First-principles data

bare TiN(100) slab, reaction [CHO2]* + Mo(CO)6 → [CHO2]Mo(CO)5* + CO at a full inhibitor layer of HCOOH (bound by HCOOH → CHO2* + ½ H2; 5.6 per nm²), 1.78 nm² surface unit cell, gas-phase pressure of 10 Pa | transition-state theory on optB88-vdW//r2SCAN+rVV10 (remark: not checked against measurements; from a constrained structure, not a true saddle; with estimated vibrations) | log10 of the rate constant of the reverse reaction in s⁻¹ at 250 °C: 6.0 | log10 of the reaction probability at 250 °C: -19.4